First-principles data

| crystal | space group | system | functional | remark | surface energy [J/m²] | expt. |
|---|---|---|---|---|---|---|
| InAu | P4/mmm | (1 1 0) facet, 8.0 Å film | revPBE | doubtful: it includes the strain energy of another functional's geometry | 0.2 | - |
| HfZr2N3 | P-3m1 | (10-10) surface, 5.5 Å film | MACE-MPA-0 (machine-learned potential) | - | 2.3 | - |
| Ni | Fm-3m | (111) surface, 16.2 Å film | DFT (PBE) | - | 1.9 | Ni (Fm-3m): mean surface energy 2.28 J/m² (crystal-vapor) |
| CoVSi | F-43m | (1 1 0) facet, 15.3 Å film | DFT (PBE) | - | 2.7 | - |
| AuGaO3 | Cc | (010) surface, 18.8 Å film | DFT (PBEsol) | - | 0.6 | - |
| TaP | P-6m2 | (11-20) surface, 11.6 Å film | DFT (PBEsol) | - | 3.0 | - |
| YRbS2 | R-3m | (11-20) facet, 6.1 Å film | MACE-MPA-0 (machine-learned potential) | - | 0.7 | - |
| Al2GaP3 | Cc | (0 1 0) facet, 11.7 Å film | SevenNet-l3i5+D3(BJ) (machine-learned potential) | - | 1.1 | - |
| ordered Ba0.1Sr0.1Ca0.8 | P4/m | (1 1 0) facet, 18.6 Å film | DFT (PBEsol) | - | 0.6 | - |
| L12 AuCu3 | Pm-3m | (111) surface, 6.5 Å film | EAM (force field) | - | 1.3 | - |
| NiFeB | Ima2 | (0 1 0) facet, 10.0 Å film | DFT (PBEsol) | - | 3.2 | - |
| Al4CuRu | I422 | (1 0 0) facet, 6.0 Å film | SevenNet-0 (machine-learned potential) | - | 1.4 | - |
| ZrSiS | P4/nmm | (1 0 0) facet, 16.0 Å film | DFT (PBEsol) | doubtful: it includes the strain energy of another functional's geometry | 1.8 | - |
| LiZnN | F-43m | (110) surface, 10.3 Å film | DFT (PBE) | doubtful: it includes the strain energy of another functional's geometry | 1.0 | - |
| zinc-blende CdS | F-43m | (110) surface, 18.8 Å film | PET-OMat-S+D3(BJ) (machine-learned potential) | - | 0.6 | - |
| LiAg3Cl4 | C2/m | (100) surface, 12.8 Å film | PET-OMat-S+D3(BJ) (machine-learned potential) | - | 0.5 | - |
| ordered CoGe0.5Si0.5 | P21 | (0 0 1) facet, 9.0 Å film | SevenNet-0 (machine-learned potential) | - | 1.4 | - |
| ordered HgSe0.2Te0.8 | Cm | (0 1 0) facet, 6.8 Å film | PBE+D3(BJ) | doubtful: it includes the strain energy of another functional's geometry | 0.3 | - |
| GaHf | P-6m2 | (11-20) facet, 6.2 Å film | DFT (PBEsol) | doubtful: it includes the strain energy of another functional's geometry | 1.4 | - |
| SnS | Pnma | (0 1 0) facet, 6.0 Å film | DFT (LDA) | doubtful: it includes the strain energy of another functional's geometry | 0.6 | - |
| Au2CuSn3 | R-3c | (11-20) surface, 7.4 Å film | PET-OMAD-S (machine-learned potential) | - | 0.7 | - |
| rock-salt HfN | Fm-3m | (001) surface, 9.1 Å film | SevenNet-l3i5 (machine-learned potential) | - | 1.3 | - |
| CdH2 | Fm-3m | (1 1 1) facet, 8.8 Å film | DFT (r2SCAN) | - | 0.1 | - |
| Sn6CuAu5 | P-3m1 | (10-10) facet, 11.2 Å film | PBE+D3(BJ) | doubtful: it includes the strain energy of another functional's geometry | 1.0 | - |
| PtPdSi2 | P21/m | (010) surface, 5.4 Å film | DFT (PBE) | - | 1.3 | - |
| AlGaAsP | Cm | (0 1 0) facet, 17.7 Å film | SevenNet-0 (machine-learned potential) | - | 0.7 | - |
| Zn3CdMgSe5 | Imm2 | (1 0 0) facet, 6.1 Å film | DFT (r2SCAN) | - | 0.5 | - |
| Ni2HfSi2 | I4/mmm | (1 0 0) facet, 7.5 Å film | DFT (PBEsol) | doubtful: it includes the strain energy of another functional's geometry | 2.5 | - |
| Al2Ga2InAs5 | Cm | (0 1 0) facet, 4.1 Å film | PET-OMAD-S (machine-learned potential) | - | 0.6 | - |
| full-Heusler SnCo2Ti | - | (1 1 0) facet, 8.6 Å film | SevenNet-l3i5 (machine-learned potential) | - | 1.3 | - |
| orthorhombic tridymite (SiO2) | C2221 | (110) surface, 4.4 Å film | BLYP | doubtful: it includes the strain energy of another functional's geometry | 0.6 | SiO2 (phase not stated): mean surface energy 0.287 J/m² |
| CuSrBaO2Br | R3m | (11-20) facet, 6.1 Å film | MACE-MPA-0 (machine-learned potential) | - | 0.5 | - |